Simulation summary

## Sn3GeSe4 (Pmn21)
HSE results
calculated max. energy gap near EF: 0.888 eV
calculated energy separation between the highest filled and lowest empty states: 0.888 eV